Calculated properties

vdW-DF-cx run on orthorhombic Ti2VSi2Ge (010) (Cmmm, no. 65), 10.7 Å thin film (remark: doubtful: it includes the strain energy of another functional's geometry) finished: surface formation energy = 1.42 J m⁻²
SevenNet-0 (machine-learned potential) run on cubic VRh3 (111) (Pm-3m, no. 221), 6.5 Å thin film finished: surface formation energy = 2.11 J m⁻²
r2SCAN meta-GGA run on tetragonal NiCu2Al (100) (I4/mmm, no. 139), 5.3 Å thin film finished: surface formation energy = 1.97 J m⁻²
DFT-LDA run on hexagonal InAl2C (10-10) (P63/mmc, no. 194), 13.5 Å thin film (remark: doubtful: it includes the strain energy of another functional's geometry) finished: surface formation energy = 1.56 J m⁻²
r2SCAN meta-GGA run on orthorhombic BaO6Cl2 (010) (Fdd2, no. 43), 10.0 Å thin film finished: surface formation energy = 0.24 J m⁻²
CHGNet 0.3.0 (machine-learned potential) run on monoclinic GaAl2N3 (100) (C2/m, no. 12), 18.5 Å thin film finished: surface formation energy = 0.22 J m⁻²
WC run on tetragonal ScPtCu (100) (I4mm, no. 107), 5.0 Å thin film finished: surface formation energy = 2.20 J m⁻²
DFT (PBEsol) run on FeCoPdNi (P4mm), (110) surface, 5.4 Å film finished: surface formation energy = 2.33 J m⁻²
PET-OMAD-S (machine-learned potential) run on InGa4Al (C2/m), (100) surface, 6.8 Å film finished: surface formation energy = 0.49 J m⁻²
GAM run on orthorhombic IrRh2In3 (010) (Cmmm, no. 65), 19.7 Å thin film (remark: doubtful: it includes the strain energy of another functional's geometry) finished: surface formation energy = 1.33 J m⁻²
HSE06 hybrid DFT run on LaIrNi2 (R3m), (11-20) surface, 8.4 Å film (remark: doubtful: it includes the strain energy of another functional's geometry) finished: surface formation energy = 1.67 J m⁻²
HSE06 hybrid DFT run on hexagonal europium (Eu) (P63/mmc, no. 194), (11-20) facet, 11.4 Å thin film (remark: doubtful: it includes the strain energy of another functional's geometry) finished: surface formation energy = 0.29 J m⁻²
PET-OMAD-S (machine-learned potential) run on hexagonal Cu5Al (10-10) (P-62m, no. 189), 11.5 Å thin film finished: surface formation energy = 1.86 J m⁻²
DFT-LDA run on hexagonal Mg2NiSi (11-20) (P63/mmc, no. 194), 6.1 Å thin film (remark: doubtful: it includes the strain energy of another functional's geometry) finished: surface formation energy = 1.22 J m⁻²
r2SCAN meta-GGA run on trigonal YAgS2 (11-20) (P3m1, no. 156), 8.0 Å thin film finished: surface formation energy = 0.64 J m⁻²
DFT-LDA run on hexagonal calcium zinc oxysulfide (CaZnOS) (P63mc, no. 186), (11-20) facet, 5.6 Å thin film (remark: doubtful: it includes the strain energy of another functional's geometry) finished: surface formation energy = 0.95 J m⁻²